Simulation summary

Within PBEsol, the band of the scissor of CH2 bonded to two C (mixed with the antisymmetric deformation of CH3 bonded to C; one mode per cell) at the reacting site after the step O-H* + O-Si(nPr)Cl2* → (O)2Si(nPr)Cl* + HCl (earlier: Si(nPr)Cl3 binds at O-H and loses Cl as HCl) on SiO₂ (amorphous, surface OH: 4.1 nm⁻²) (cell area 1.5 nm²) (remark: such values missed their lab check in r2SCAN+rVV10; one small patch, and a learned potential made the glass; the product may have lower forms) is found to have a band position (harmonic approximation) of 1415 cm-1.